First-principles data

With PET-OMat-S (machine-learned potential), we obtain for a neutral Cu vacancy (4-fold site) in La2Cu3Ga4Ge (P-4m2) (40-atom cell, from the pure elements) a formation enthalpy of 0.59 eV.
Calculations on neutral Se on the Al site (SeAl) in indium aluminum selenide (InAlSe3) (Cmc2_1, No. 36) (relative to the pure elements, supercell of 30 atoms) with r²SCAN+D4 (remark: doubtful: it includes the strain energy of another functional's geometry) yield a formation enthalpy of 3.84 eV.